First-principles data

Q: What does LAK on r2SCAN geometries give for a Ga atom (bonded to 4 O; 3.30 Å from the defect) at an O vacancy holding two H (charge +2; as one H on metal and a hydroxyl; the missing O was bonded to 3 Ga; nearest metals Ga at 1.6 Å, Ga at 2.0 Å, Ga at 2.3 Å, Zn at 3.1 Å and Ga at 3.2 Å) in non-crystalline Ga-Zn oxide of metal composition Ga:Zn = 2:1 (remark: such values missed their lab check; a learned potential made the glass)?
A: The ⁷¹Ga NMR quadrupolar coupling parameter C_Q is -17.4 MHz.

Task: estimate the DFT (r2SCAN) result for the bcc W(110) / 1 atomic plane of bcc Mo(110) / bcc W(110) junction (listed bottom to top, strain ≤ 0.4%, close-packed rows parallel) (remark: this method missed its lab check; an idealized interface).
Answer: work of adhesion W_ad at the Mo/upper W interface 6.64 J/m2

Q: What does DFT (PBEsol) give for the perovskite compound BaZrO3 ((001) film coherently strained by -3% in plane, I4/mcm, pseudocubic frame with a ≤ b, monodomain at 0 K and fixed strain) (remark: not checked against measurements)?
A: The mean static relative permittivity is 47.0, the static dielectric constant ε_s normal to the film plane is 79.7, the static dielectric constant along a is 30.6, the static relative permittivity along the b axis is 30.6 and the static k value in the c direction is 79.7.

Task: estimate the DFT-LDA result for Sn-doped polar orthorhombic Hf0.5Zr0.5O2 (Pca2₁) with Sn on 12.5% of cation sites (stress-free cell, one SQS of composition Hf14Zr14Sn4O64, uniform +P to -P reversal, polar ↔ spacer layers) (remark: not checked against measurements).
Answer: transition-state energy for polarization switching, relative to the initial polar state 96.1 meV per formula unit, E_reversed − E_initial (dopants fixed in place) 1.4 meV per formula unit and c-axis spontaneous polarization, half the polarization change on switching 53.4 μC cm⁻²

Q: What does ωB97M-V/SMD//B3LYP-D4 give for the second transition state in the aqueous cleavage of the Ga-N bond of Ga(OH)2(H2O)-NHGa(OH)2(H2O) (a cluster model of GaN) by oxalic acid (3 further explicit waters, etchant at 1 mol/L, a path on which the metal first binds the new group; at this point: Ga-O forms)?
A: The Wiberg bond index of the Ga–N bond to the leaving group is 0.56, the IAO charge on the central Ga atom is 1.37 e, the IAO charge q(N) of the leaving atom is -0.94 e and the Ga-O WBO (bond being formed) is 0.04.

Task: estimate the PBE0-D3(BJ)//ωB97X-D3(BJ) result for the gas-phase dissociative electron attachment e⁻ + SiMe3(CF3) → SiMe3 + CF3⁻ (remark: not checked against measurements).
Answer: thermochemical threshold at 0 K 2.27 eV

Q: What does DFT (r2SCAN) give for Te-doped GaAs (F-43m, 3.4×10²⁰ cm⁻³, 1.56% of As sites substituted) (neutral dopants on a regular lattice, r2SCAN cell of the dopant-free crystal, SOC off) (remark: the same calculation in HSE06 missed its lab check; the sampled k-points may miss some valleys)?
A: The Fermi level position above the VBM is 1.550 eV, the blue shift of the absorption edge is 0.667 eV, the optical effective mass of the conduction electrons is 0.177 m₀ and the unscreened free-carrier plasma energy is 1.64 eV.

Q: What does HSE06 + transition-state theory with r2SCAN prefactors give for H_i in amorphous InGaZnO4 with a low mass density of 5.53 g/cm³ (168-atom supercell, sample 3) (remark: a learned potential made the glass; the activation energy is too high, to judge by measurements; the highest saddle's energy is only estimated)?
A: The activation energy of the defect diffusion coefficient, charge +1, 100–400 °C is 1.22 eV and the log10 of the frequency factor D_0 for diffusion in cm²/s, charge +1, 100–400 °C is -2.7.

Q: What does DFT (r2SCAN) give for an In atom (bonded to 5 O; 3.74 Å from the defect) at interstitial H (charge -1; as a hydroxyl; nearest metals Zn at 2.5 Å, In at 2.5 Å, In at 2.5 Å, In at 2.7 Å and Zn at 2.9 Å) in amorphous oxide with a metal composition of In:Ga:Zn = 4:2:3 (remark: such values missed their lab check, which had only other elements; a learned potential made the glass; it may ionize in a larger cell; metals trap two of the electrons, and in HSE06 such forms are almost never as stable as charge +1)?
A: The quadrupole coupling constant C_Q of ¹¹⁵In is 227 MHz and the EFG asymmetry parameter η is 0.36.

Q: What does DFT (r2SCAN) give for an O atom (bonded to 2 In and 3 Zn at 2.07 to 2.60 Å) in non-crystalline In-Zn oxide of metal composition In:Zn = 1:2 (defect-free quenched configuration #1) (remark: such values missed their lab check; a learned potential made the glass)?
A: The C_Q(¹⁷O) is -2.65 MHz and the EFG asymmetry parameter η is 0.80.

Q: What does LAK on r2SCAN geometries give for an O atom (bonded to 4 In at 2.11 to 2.30 Å) (the lower in coupling of 2 such) in amorphous oxide with a metal composition of In:Ga:Zn = 10:1:1 (defect-free quenched configuration #3) (remark: such values missed their lab check; a learned potential made the glass)?
A: The C_Q(¹⁷O) is 1.20 MHz.

Q: What does a collision-limit estimate on CCSD(T)//PBE0-D3(BJ) give for the gas-phase reaction GaMe3(thf) → GaMe3 + THF (thf: tetrahydrofuran) (remark: not checked against measurements)?
A: The log₁₀ of the upper-bound high-pressure-limit rate coefficient in s⁻¹ at 200 °C is 11.2 and the log₁₀ of the upper-bound high-pressure-limit rate coefficient in s⁻¹ at 300 °C is 12.4.

Task: estimate the hybrid DFT (HSE06) result for a Si dangling bond (backed by two N and one O) near the interface of SiO2 on Si3N4 (0.7 Å into the amorphous Si3N4 from interface 2, total charge 0, reaction: Si-H → bare Si + H on a nearby anion) (remark: one path at one site in one model; more than one step, with one saddle converged; not checked against measurements).
Answer: forward activation energy 2.46 eV and reverse reaction barrier 1.81 eV

Q: What does RPBE//r2SCAN+rVV10 give for the reaction Et2S → C4H9S* + H* (by C-H scission; Et2S = diethyl sulfide) on clean Ru(0001) surface (in-plane cell area 1.01 nm²) (remark: not checked against measurements)?
A: The reaction energy before product desorption, relative to the separated reactants, with the surface annealed is -0.93 eV.

Q: What does DD-PBE0 on HSE06 geometries give for Si_Al in alpha-aluminum(III) oxide (charge 0, spin 1/2, about C3 symmetry, nucleus: Al with 6 O at 1.85 to 1.97 Å, 3.14 Å from the atom with the most spin, mean of 3 alike) (remark: this charge is never the stable one; the isotropic part lacks core polarization)?
A: The ²⁷Al isotropic hyperfine coupling constant is 6.03 MHz and the axial part b of the aluminum-27 hyperfine interaction (A∥ = A_iso + 2b) is 0.56 MHz.

Task: estimate the DFT (PBEsol) result for tetragonal (P42/nmc) HfO2 with Ca on 3.12% of the cation sites and compensating vacancies on 1.56% of the O sites (clamped to the polar phase's (001) plane at -3% biaxial strain, in its own lowest orientation, one quasi-random Hf31CaO63 cell) (remark: not checked against measurements).
Answer: average high-frequency dielectric constant ε_∞ 5.12

Task: estimate the r2SCAN+rVV10 result for a substrate-free cubic CeO2 film (Fm-3m fluorite phase, (110) orientation, 8 cation layers) (after adsorption of 1 NH3 per 42 Å² on each of the two surfaces) (remark: not checked against measurements).
Answer: average bond length in cation layer 1 from the surface (averaged over both surfaces) 2.285 Å, average bond length in cation layer 2 from the surface (averaged over both surfaces) 2.352 Å, average bond length in cation layer 3 from the surface (averaged over both surfaces) 2.348 Å and average bond length in cation layer 4 from the surface (averaged over both surfaces) 2.351 Å

Task: estimate the hybrid DFT (HSE06) result for Sc on Hf's site next to interstitial H in monoclinic HfO2 (space group P21/c) (net spin 1 μB at charge -1 and 0 μB at charge -2) (remark: one charge is never the lowest (negative U); the pair isn't bound at some charges).
Answer: generalised configuration coordinate offset ΔQ between the -1 and -2 charge states 4.47 amu^½ Å and maximum atomic displacement between charge states -1 and -2 0.95 Å

Task: estimate the hybrid DFT (HSE06) result for Zr5SiSb3 (space group P63/mcm, hexagonal) (r2SCAN-relaxed structure).
Answer: ρ₀λ product along a (constant mean free path approximation) 37.2 ×10⁻¹⁶ Ω m², (ρ₀λ)_c, constant mean free path 19.7 ×10⁻¹⁶ Ω m² and resistivity scaling figure of merit ρλ (constant-λ approximation, from orientation-averaged σ) 28.7 ×10⁻¹⁶ Ω m²

Task: estimate the r2SCAN+rVV10 result for the etch step (*Si)2(*SiF)SiF → the surface without it + SiF2(g) (SiF2 leaving, with its neighbour's F) on Si(100)-(2×1) slab fully F-capped at the dimers, one F per dimer atom (1.18 nm² slab cell) (remark: this method missed its lab check on desorption; for the first to leave a perfect terrace; other bonds change too).
Answer: reaction energy with the separated products as the final state 4.92 eV

Task: estimate the rev-vdW-DF2 result for the reaction Rh(EtCp)(CO)2* + O* → Rh(EtCp)(CO)* + CO2* on Rh(111) (remark: this method missed its lab check).
Answer: E_act vs. separately adsorbed reactants 1.30 eV

Task: estimate the r2SCAN on r2SCAN+rVV10 geometries result for the reaction Ti-O + HF → Ti-F + H-O of one molecule with one Ti-O bond in TiO2 (amorphous) (for one 1.78 Å Ti–O bond chosen for its low-energy transition state, attacked Ti coordinated by 5 O, leaving O by 2 Ti, Ti–O–Ti angle 131°) (remark: not checked against measurements; a learned potential made the glass; other bonds change too; the search is unsure in glasses with a metal; the energy may include a settling of the glass).
Answer: initial-state energy (molecule next to the bond) referenced to the free gas and the bare glass -0.13 eV

Q: What does RPBE give for a surface Al vacancy on Al/Ru-terminated Ru2Al3(103) (Os2Al3 structure) (unreconstructed surface, lowest-energy termination) (remark: not checked against measurements; uses lower magnetic states in which it wasn't relaxed)?
A: The E_f,eff (300 °C, stoichiometric bulk reference) is 0.79 eV.

Task: estimate the scalar-relativistic r2SCAN result for a neutral Si atom interacting with a neutral Cu atom in vacuum (lowest state found, referenced to the free atoms) (remark: not checked against measurements).
Answer: interatomic potential energy U(r) at r = 1.1 Å 32.87 eV, interatomic potential energy U(r) at r = 1.2 Å 20.31 eV, interatomic potential energy U(r) at r = 1.3 Å 12.33 eV, interatomic potential energy U(r) at r = 1.4 Å 7.101 eV, interatomic potential energy U(r) at r = 1.5 Å 3.612 eV and interatomic potential energy U(r) at r = 1.6 Å 1.140 eV

Task: estimate the r2SCAN+rVV10 result for the reaction Y-O + HF → Y-F + H-O of one molecule with one Y-O bond in Y2O3 (amorphous) (at one 2.25 Å bond picked as typical, with the attacked Y bonded to 6 O, and the leaving O to 4 Y at angles of 97°, 100° and 149° to the bond, in the product) (remark: a learned potential made the glass; other bonds change too; the molecule falls apart with no barrier; the attacked bond doesn't fully break).
Answer: interatomic distance from the attacked Y center to the leaving-group O 2.27 Å, distance from the molecule-derived F to the attacked Y site 2.54 Å, distance between the F of the molecule and the transferred H 3.82 Å and r(leaving O···transferred H) 1.00 Å

Q: What does r2SCAN-D4//ωB97X-D3(BJ) give for the gas-phase dissociative electron attachment e⁻ + YCl2(SMe) → YCl2⁻ + SMe (remark: not checked against measurements)?
A: The thermochemical threshold at 0 K is 2.51 eV.

Q: What does PBEsol on r2SCAN geometries give for Ni on Zr's site in ZrB2 (space group P6/mmm) (rich limits set by the pure elements or spontaneous vacancies, ignoring other compounds) (remark: not checked against measurements; may not be converged with the cell's size)?
A: The solution energy of Ni under Zr-rich conditions, relative to bulk Ni is 4.71 eV and the solution energy of Ni under B-rich conditions, relative to bulk Ni is 1.47 eV.

Task: estimate the ωB97M-V/C-PCM//B3LYP-D4 result for the Si-N acid hydrolysis step in wet etching of H-rich nitride or polysilazane by aqueous H3O⁺ (cluster model SiH2(NH2)-NHSiH3) (with 3 extra explicit water molecules and 1 M etchant, via an associative route) (remark: this method missed its lab check; probably overstates the barrier, as another protonated group would leave first; rough, as its top isn't a saddle; ωB97M-V's Si-N barriers are far below those from measured etch rates).
Answer: effective activation Gibbs energy at 25 °C (maximum rise above the lowest preceding minimum, reactants included) 25.5 kJ/mol and per-bond log10 TST rate (rate in s⁻¹) for 1 M etchant at T = 25 °C 8.3

Q: What does B3LYP-D4/C-PCM with 12 explicit outer waters give for [Cu(C7H3NO4)(H2O)2]⁻(aq) (tetrahedral, singlet, ligand bound by 1 carboxyl O and 1 ring N; ligand, in any protonation state: dipicolinate)?
A: The ⟨r(Cu–N_ring)⟩ is 1.993 Å, the average bond distance between Cu and the carboxyl O of the ligand is 2.232 Å, the d_avg(Cu–OH₂) is 2.143 Å, the n_HB donated to outer-shell waters is 3 and the total number of HBs accepted from the outer solvating waters is 9.

Q: What does r2SCAN + Boltzmann transport with a constant relaxation time give for Cu4LaP3 (space group P4/nmm, tetragonal) (r2SCAN-relaxed structure) (remark: this method missed its lab check on Hall coefficients for a constant mean free path; a component's sign depends on the scattering that is assumed)?
A: The low-field ordinary Hall constant at 295 K for a field applied along the a direction (positive if hole-like) is 9.08 ×10⁻¹⁰ m³/C, the weak-field ordinary Hall constant at 295 K for a c-axis field (positive if hole-like) is -3.22 ×10⁻¹⁰ m³/C and the direction-averaged ordinary low-field Hall coefficient R_H at 295 K (negative for electrons) is 4.98 ×10⁻¹⁰ m³/C.

Q: What does rev-vdW-DF2//r2SCAN+rVV10 give for the reaction N-SiH(NMe2)2* + H → N-SiH(NMe2)* + HNMe2 (ligand's removal by a hydrogen atom; following N-H* + SiH(NMe2)3 → N-SiH(NMe2)2* + HNMe2; the grafted Si is bonded to one NH of the surface) on β-Si3N4(0001) with mixed NH2 (6.0 per nm²) and NH (6.0 per nm²) termination (in-plane supercell area 1.50 nm²) (remark: not checked against measurements)?
A: The energy of adsorption before reaction, with negative values for bound states is -0.28 eV and the reaction energy with both reactants and products at infinite separation is -0.15 eV.

Q: What does B2GP-PLYP-D3(BJ)//ωB97X-D3(BJ) give for the gas-phase dissociative ionization e⁻ + MoCp2Cl → MoCpCl⁺ + Cp + 2 e⁻ (remark: not checked against measurements)?
A: The thermochemical threshold at 0 K is 10.43 eV.